Relaxed structures from a DFT study of an O vacancy near the interface of nitrided SiO2 on Si0.75Ge0.25(110) strained to Si

They can include metastable forms and reference structures, such as a clean host or a free molecule. Learned potentials proposed many of the starting structures, and made any amorphous part.

A periodic cell (Ge48H8N16O135Si262), relaxed in HSE06:
469
Lattice="10.8886 11.5491 0 -10.8886 11.5491 0 -0.7137 -0.4219 31.6983" pbc="T T T"
Si 1.354 7.781 0.513
Si 1.357 19.337 0.511
Si 2.527 5.646 0.674
Si 2.495 17.189 0.677
Si -2.925 5.517 0.931
Si -4.195 7.495 0.91
Si 6.698 7.501 0.911
Si 2.815 9.549 0.885
Si -8.065 9.557 0.862
Si -4.348 11.339 0.915
Si 6.546 11.343 0.93
Si -3.141 13.322 0.852
Si 7.753 13.326 0.869
Si -2.929 17.067 0.924
Si -2.927 9.458 1.028
Si 7.969 9.461 1.029
Si -9.639 11.359 0.997
Si 1.243 11.354 1.001
Si 1.074 3.863 1.099
Si -8.538 13.444 1.062
Si 2.344 13.439 1.085
Si -4.382 15.25 1.122
Si 1.047 15.393 1.095
Si 6.513 15.253 1.156
Ge -0.09 7.611 2.614
Ge -0.091 19.161 2.613
Si -1.576 1.785 2.717
Si 3.781 5.727 2.738
Si -1.586 13.33 2.71
Si 3.765 17.268 2.739
Si -1.567 5.698 2.832
Si -1.574 17.247 2.829
Ge -5.587 7.533 2.863
Ge 5.312 7.541 2.869
Si -6.928 9.502 2.883
Si -1.541 9.516 2.901
Si 3.96 9.502 2.898
Si -5.662 11.431 2.871
Si -0.177 11.424 2.892
Si 5.228 11.431 2.881
Si 10.72 11.427 2.892
Si -7.099 13.297 2.925
Si 3.789 13.294 2.94
Si -1.536 21.068 2.903
Si -0.291 3.758 2.951
Ge -5.785 15.298 2.991
Si -0.303 15.304 2.955
Ge 5.098 15.297 3.012
Si 2.501 5.677 4.721
Si 1.135 7.569 4.726
Si -2.943 13.356 4.678
Si 7.951 13.358 4.683
Si 2.495 17.223 4.725
Si 1.133 19.117 4.726
Si 1.147 3.759 4.804
Si -2.9 5.683 4.787
Ge -8.368 9.496 4.796
Ge -2.92 9.503 4.847
Ge 2.519 9.498 4.805
Si -4.303 11.459 4.788
Si 6.591 11.461 4.793
Si -4.263 15.303 4.83
Si 1.14 15.306 4.804
Si 6.628 15.303 4.841
Si -2.901 17.233 4.787
Si -4.287 7.55 4.856
Si 6.608 7.556 4.862
Ge 7.976 9.507 4.852
Si -9.794 11.411 4.857
Si 1.089 11.409 4.856
Ge -8.415 13.335 4.885
Ge 2.467 13.334 4.892
Ge -1.602 1.785 6.691
Si -1.562 5.695 6.717
Si 3.891 5.657 6.659
Si -0.203 7.598 6.694
Ge -1.609 13.333 6.687
Si -1.563 17.245 6.717
Si 3.888 17.204 6.661
Si -0.202 19.147 6.697
Ge -0.183 3.758 6.772
Si -5.653 7.578 6.761
Si 5.238 7.582 6.763
Si -6.986 9.506 6.764
Si -1.573 9.491 6.813
Si 3.904 9.508 6.768
Si -5.604 11.407 6.765
Si -0.23 11.392 6.771
Si 5.286 11.409 6.765
Si 10.666 11.394 6.776
Ge -6.973 13.362 6.838
Ge 3.915 13.362 6.839
Si -5.599 15.314 6.758
Ge -0.189 15.306 6.771
Si 5.289 15.313 6.764
Si -1.567 21.043 6.817
Ge 2.53 5.663 8.643
Si 1.145 7.61 8.643
Ge 2.526 17.21 8.643
Si 1.145 19.159 8.646
Si 1.165 3.711 8.739
Ge -2.926 5.671 8.677
Si -4.319 7.608 8.709
Si 6.571 7.612 8.711
Si -8.34 9.483 8.692
Si -2.924 9.5 8.736
Si 2.547 9.485 8.69
Si 7.969 9.502 8.74
Ge -9.728 11.427 8.724
Si -4.274 11.418 8.712
Ge 1.156 11.427 8.717
Si 6.619 11.42 8.708
Si -2.944 13.345 8.684
Si 7.951 13.346 8.688
Si -4.287 15.266 8.692
Si 1.159 15.259 8.736
Si 6.604 15.264 8.693
Ge -2.928 17.222 8.678
Si -8.358 13.373 8.784
Si 2.526 13.372 8.778
Si -1.574 1.792 10.62
Si 3.889 5.694 10.606
Si -5.647 7.589 10.647
Si -0.161 7.632 10.62
Si 5.242 7.594 10.648
Si 3.849 9.469 10.649
Si -1.581 13.34 10.617
Ge 5.237 15.282 10.648
Si 3.887 17.24 10.604
Si -0.161 19.182 10.625
Si -0.176 3.68 10.657
Ge -1.51 5.663 10.662
Si -7.039 9.466 10.654
Si -1.563 9.509 10.66
Si -11.1 11.427 10.685
Ge -5.659 11.414 10.691
Si -0.219 11.427 10.674
Ge 5.23 11.415 10.68
Si -7.047 13.353 10.724
Si 3.84 13.354 10.711
Si -0.184 15.23 10.652
Ge -5.652 15.283 10.652
Ge -1.514 17.214 10.663
Si -1.559 21.06 10.666
Ge 2.494 5.672 12.54
Si -2.941 13.338 12.541
Si 7.956 13.339 12.544
Ge 2.49 17.219 12.537
Si 1.157 3.683 12.59
Ge -2.936 5.657 12.645
Si -4.328 7.593 12.591
Si 1.126 7.632 12.591
Si 6.559 7.6 12.593
Si -8.352 9.512 12.604
Ge -2.92 9.508 12.643
Si 2.532 9.512 12.596
Si -9.709 11.42 12.592
Si 1.173 11.42 12.577
Si -4.286 15.238 12.602
Si 1.147 15.235 12.583
Si 6.606 15.236 12.595
Ge -2.943 17.212 12.646
Si 1.127 19.182 12.598
Ge 7.976 9.512 12.651
Si -4.301 11.451 12.682
Si 6.592 11.453 12.664
Si -8.352 13.327 12.684
Si 2.527 13.329 12.661
Ge -1.593 1.794 14.515
Si -0.212 3.731 14.487
Ge 3.942 5.65 14.502
Si -5.622 7.641 14.535
Si -0.216 7.592 14.537
Si 5.268 7.644 14.539
Si -6.979 9.555 14.532
Si 3.906 9.555 14.52
Ge -0.171 11.394 14.548
Ge -1.606 13.344 14.512
Si -5.647 15.208 14.503
Si 5.24 15.208 14.49
Si -0.235 15.289 14.472
Ge 3.938 17.198 14.497
Si -0.212 19.144 14.548
Si -1.532 5.655 14.58
Si -1.573 9.488 14.626
Ge -11.042 11.397 14.573
Si 5.296 11.429 14.648
Si 3.868 13.308 14.621
Si -1.545 17.215 14.582
Si -1.564 21.042 14.639
Si -5.587 11.427 14.684
Si -7.013 13.304 14.658
Si 1.141 3.7 16.375
Si 2.506 5.587 16.38
Ge 1.285 7.612 16.4
Si -4.214 7.659 16.42
Si 6.672 7.666 16.429
Si -4.357 15.234 16.429
Si 6.541 15.229 16.408
Si 1.111 15.272 16.356
Si 2.5 17.142 16.374
Ge 1.285 19.17 16.418
Ge -2.974 5.634 16.503
Si -8.287 9.597 16.471
Si 2.588 9.595 16.451
Ge -2.964 13.327 16.541
Ge 7.939 13.325 16.543
Si 2.426 13.361 16.511
Ge -2.982 17.189 16.511
Si -2.814 9.519 16.632
Si 8.081 9.522 16.644
Si -9.757 11.42 16.591
Si 1.111 11.414 16.558
Si -8.412 13.348 16.591
Si -4.312 11.344 16.737
Si 6.583 11.346 16.678
Si 3.921 5.639 18.195
Si -5.663 7.56 18.209
Si 5.217 7.564 18.214
Si 3.922 17.188 18.182
Si -0.145 3.765 18.304
Si -1.441 5.692 18.309
Si -5.683 15.262 18.339
Si -0.16 15.33 18.298
Si 5.206 15.26 18.304
Si -1.452 17.258 18.32
Si -0.005 7.501 18.361
Si -1.539 13.421 18.44
Si -0.012 19.064 18.38
Si -1.528 1.863 18.454
Si -7.074 9.382 18.476
Si 3.798 9.381 18.452
Si -0.245 11.479 18.529
Si 3.738 13.329 18.451
Si -1.399 9.379 18.578
Si 5.066 11.442 18.559
Si -11.101 11.484 18.573
Si -7.097 13.322 18.569
Si -1.4 20.947 18.611
Si -5.791 11.425 18.694
O 0.955 3.949 19.533
O 0.941 15.539 19.521
O 6.324 15.552 19.514
O -8.148 8.891 19.641
O 2.737 8.901 19.634
O -4.585 15.557 19.558
O 3.196 17.398 19.644
H -2.384 1.932 19.669
O 3.195 5.854 19.656
O -4.92 7.441 19.668
O 5.944 7.462 19.683
H -2.391 13.478 19.659
O 0.717 11.788 19.824
O -1.822 5.92 19.92
O -2.268 9.014 19.933
O -10.124 11.791 19.867
O -1.83 17.488 19.931
N 0.651 7.088 19.968
N 0.642 18.652 19.989
O -2.271 20.601 19.971
O 5.616 11.955 20.08
N 3.15 12.964 20.11
N -7.677 12.975 20.23
O -5.28 11.862 20.262
Si 1.845 8.077 20.732
Si 1.852 19.623 20.744
Si 1.651 12.606 20.849
Si -0.601 6.335 20.943
Si -9.194 12.608 20.901
Si 4.608 12.843 21.043
Si -0.615 17.901 20.961
Si 1.042 15.477 21.143
Si 5.992 15.591 21.107
Si 1.054 3.912 21.156
Si -4.968 7.139 21.247
Si -4.902 15.605 21.153
Si 3.442 17.239 21.237
Si 3.435 5.703 21.252
Si 5.894 7.161 21.263
Si -6.243 12.794 21.269
O 4.948 14.397 21.322
O -5.907 14.385 21.429
O 0.91 2.344 21.535
N -5.701 5.554 21.524
Si -2.333 8.467 21.462
O 0.891 13.904 21.486
N -5.714 17.12 21.55
Si -2.36 20.029 21.492
O 1.09 9.253 21.562
O 1.129 20.81 21.593
O 2.512 4.438 21.67
O -3.468 7.352 21.734
O 2.506 15.984 21.658
O -3.49 18.906 21.743
N -0.22 4.884 21.811
N -0.228 16.446 21.821
O -3.563 3.575 21.912
N 2.805 7.182 21.906
O -1.053 7.57 21.898
O -3.536 15.174 21.923
N 2.817 18.716 21.901
O -1.07 19.138 21.916
O -5.758 8.3 22.061
O 5.105 8.333 22.067
O 1.976 11.674 22.114
O -8.818 11.675 22.164
O -2.522 9.799 22.327
O 8.288 9.79 22.38
O 4.665 12.216 22.523
O -2.615 12.504 22.482
O 8.238 12.477 22.535
Si -9.163 10.22 22.738
Si 1.649 10.229 22.713
Si -3.087 2.444 22.998
Si -7.079 8.122 22.974
Si 3.779 8.163 22.982
Si -3.083 14.002 22.976
Si -2.88 11.063 23.237
O -7.79 9.543 23.26
O 3.011 9.553 23.271
Si 8.04 11.049 23.333
Si -0.881 4.516 23.372
Si -0.888 16.069 23.385
O -1.718 3.117 23.568
O -4.461 11.05 23.623
Si -5.479 12.334 23.61
O -1.725 14.669 23.586
O 0.547 10.418 23.846
O -1.903 5.67 23.854
O -10.225 10.409 23.899
O 6.536 11.069 23.941
Si 5.511 12.328 23.898
O -4.443 13.633 23.85
O 6.478 13.674 23.939
O -1.908 17.225 23.867
O 0.47 4.485 24.276
O 0.466 16.036 24.286
O -6.656 7.561 24.431
O 4.242 7.638 24.444
O -1.953 10.903 24.554
O 9.056 10.875 24.565
O -4.147 6.833 24.719
O -4.137 18.429 24.728
O -6.555 12.138 24.848
Si -0.445 10.63 25.076
O 4.423 12.248 25.101
Si -0.342 22.181 25.11
Si -2.747 6.138 25.158
Si -2.735 17.735 25.166
Si -5.561 6.995 25.482
Si 5.333 7.04 25.483
Si 0.907 5.207 25.645
O 0.753 6.838 25.603
O 0.785 18.384 25.615
Si 0.92 16.751 25.653
O 0.048 0.427 25.927
O -6.077 5.551 25.929
O 4.783 5.599 25.89
O -1.88 7.261 25.921
O -0.005 11.943 25.921
O -1.844 18.87 25.886
H -3.038 4.989 26.024
O -0.306 9.309 26.011
O 2.379 4.68 26.059
O 2.39 16.209 26.061
H -3.024 16.614 26.069
O -0.212 20.872 26.058
Si -6.768 11.483 26.335
Si -0.41 7.731 26.355
Si -0.371 19.29 26.362
O -5.827 10.196 26.452
O 5.005 10.161 26.526
Si 4.149 11.505 26.513
O -0.246 4.758 26.691
O -0.232 16.32 26.706
Si 3.817 4.759 26.833
O -8.255 10.976 26.812
Si 3.821 16.261 26.849
O -5.352 7.791 26.884
O 5.559 7.781 26.917
O 2.628 11.066 26.908
O -6.217 14.95 27.047
O 4.645 14.878 27.066
Si -0.407 0.806 27.431
Si -0.437 12.351 27.424
O -6.28 12.476 27.494
Si -5.248 9.23 27.6
O -1.917 11.713 27.608
O 9 11.711 27.601
O -0.421 2.381 27.71
Si 5.64 9.212 27.652
O 4.71 12.404 27.717
O -0.442 13.931 27.683
O -0.275 7.488 27.948
O -3.719 9.681 27.857
O 7.165 9.693 27.878
O -0.273 19.035 27.955
Si -0.179 3.933 28.059
Si -0.172 15.472 28.061
Si -6.09 13.871 28.243
O 3.56 5.385 28.308
Si -8.943 10.715 28.276
Si 1.91 10.743 28.339
Si 4.842 13.877 28.324
O 3.567 16.898 28.32
O -10.216 11.685 28.438
O 0.627 11.703 28.465
O -9.359 9.183 28.594
O 1.497 9.203 28.6
Si -2.668 10.663 28.574
Si 8.226 10.681 28.574
O 1.273 4.182 28.695
O 1.286 15.692 28.696
O -6.066 9.258 29.027
O -1.27 4.54 29.084
O 4.819 9.244 29.077
O -4.757 13.733 29.142
O -1.242 16.088 29.102
Si 0.691 7.903 29.168
O -1.528 9.74 29.243
O 6.197 13.851 29.204
Si 0.705 19.445 29.167
O -1.527 21.305 29.247
Si 2.314 5.24 29.339
O -7.275 14.271 29.252
O 3.639 14.275 29.304
Si 2.313 16.764 29.344
O 1.741 6.729 29.474
O -7.88 11.075 29.464
O 2.965 11.062 29.542
O 1.735 18.252 29.467
O -3.428 11.532 29.7
O 7.456 11.567 29.681
O -2.373 13.99 29.939
O -2.291 2.409 30.002
Si -6.877 10.032 30.218
Si -3.667 13.067 30.163
Si 7.261 13.092 30.192
Si 4.004 10.026 30.259
Si -1.75 3.853 30.462
Si -1.77 15.387 30.455
N -0.094 8.048 30.709
H -8.222 12.543 30.692
H 2.69 12.541 30.729
N -0.086 19.603 30.705
Si -1.206 9.358 30.773
Si -7.463 14.654 30.811
Si -1.2 20.912 30.772
N 2.651 4.657 30.918
Si 3.424 14.66 30.856
N 2.634 16.202 30.933
O -2.798 4.818 31.222
O -7.774 9.111 31.217
O -5.901 10.885 31.179
O 4.983 10.895 31.201
O -2.786 16.381 31.222
O 3.126 9.09 31.258
O -0.507 3.519 31.409
H -5.801 7.116 31.416
H 5.088 7.125 31.42
N -8.279 13.289 31.377
N 2.612 13.29 31.409
O -0.557 14.973 31.415
O -2.592 8.947 31.463
O -0.56 10.674 31.476
O -6.012 14.881 31.467
O 4.865 14.905 31.517
O -2.586 20.499 31.464
O -0.56 22.228 31.478
